DFT results

- α-gallium(III) oxide [R3̄c], interstitial Pt atom (Ptᵢ): r²SCAN with HSE06 band edges (remark: a lower state may be missing; an unsure finite-size correction; a charge may not be stable; the guest may have taken a host atom's site) zero-phonon line energy E_ZPL for capture of a hole by the defect with charge +3 2.63 eV, Franck-Condon shift dFC for capture of a hole by a center of charge +3 1.72 eV, free-to-bound emission linewidth at 300 K (hole capture in charge state +3) 0.81 eV
- GaAl₇N₈ [Cm], Li substitutional on Al (LiAl), chemically ordered alloy, 2a site, 4 N neighbors, mean bond length 1.90 Å: r²SCAN with HSE06 band edges + a polaron self-interaction correction (remark: a lower state may be missing) zero-phonon line (ZPL) for electron capture at q = -1 3.12 eV, relaxation energy for electron capture in charge state -1 0.76 eV, avg. phonon energy (e⁻ capture at q = -1) 76 meV, Huang–Rhys factor (lower bound) for electron capture in the -1 charge state 10.0, classical ΔEb for nonradiative electron capture at charge -1 1.82 eV, full width at half maximum of the emission band at 300 K for electron capture at charge -1 0.60 eV